First-principles data

intermetallic WCo7 (Pmm2) by PBE → magnetic moment 1.08 μB/atom
intermetallic Hf9Cr4Co (P6_3/mmc) by PBE → magnetic moment 0.01 μB/atom
gamma′-Fe4C (Pm-3m) by LDA → magnetic moment 1.59 μB/atom
thiospinel MnSc2S4 by PBE → magnetic moment 0.71 μB/atom
Na14Mn2O9 (P-3) by r²SCAN → magnetic moment 0.40 μB/atom
barium cobalt vanadium oxide (Ba2CoVO6) (Pmm2) by HSE06 → magnetic moment 0.30 μB/atom
niobium ruthenium oxide (NbRuO4) (P2_1/c), 4 GPa by vdW-DF-cx → magnetic moment 0.01 μB/atom
ordered VS0.5Se1.5 (P3m1), using the W2SSe3 cell parameters by r²SCAN → magnetic moment 0.32 μB/atom
intermetallic CoCu (R-3m), -1.5% [11-20] uniaxial strain by PBE → magnetic moment 0.79 μB/atom
Sr3Ru2O7 (I4/mmm) by AM05+U → magnetic moment 0.32 μB/atom
cubic perovskite thallium manganese fluoride, using the KMnF3 cell parameters by PBEsol → magnetic moment 1.00 μB/atom
B2 MnNi (Pm-3m), using the NiAl cell parameters by PBE → magnetic moment 2.19 μB/atom
SrLuFe4O7 (Cc) by PBE+U → magnetic moment 0.08 μB/atom
titanium ruthenium oxide (TiRuO4) (P2_1/c), 5 GPa by PBE → magnetic moment 0.08 μB/atom
spinel GeFe2O4 by PW91 → magnetic moment 1.14 μB/atom
Fe3CoNi2 (P4/mmm), +2% biaxial strain in the (001) plane, other dimensions held by PBEsol → magnetic moment 1.83 μB/atom
iron nickel germanide (FeNi2Ge) (P4/mmm), (001) biaxial strain, ε = -2% by r²SCAN (remark: not the ground state) → magnetic moment 0.77 μB/atom
Ni3Mn3AsP2 (P-6), (0001) biaxial strain, ε = -1.2% by rev-vdW-DF2 → magnetic moment 0.74 μB/atom
vanadium dioxide (VO2) (I4_1/amd) by PBE → magnetic moment 0.33 μB/atom
MnFe2 (C2/m), -0.75% biaxial strain in the (001) plane by PBEsol → magnetic moment 0.00 μB/atom
LiPd2FeO4 (P4/nmm) by r²SCAN → magnetic moment 0.00 μB/atom
intermetallic CoPtPdNi (Cmmm) by WC → magnetic moment 0.80 μB/atom
strontium titanium manganese oxide (Sr2TiMnO6) (P4/mmm) by HSE06 (remark: not the ground state) → magnetic moment 0.30 μB/atom
FeVP2S6 (C2), (001) biaxial strain, ε = +2% by LDA → magnetic moment 0.10 μB/atom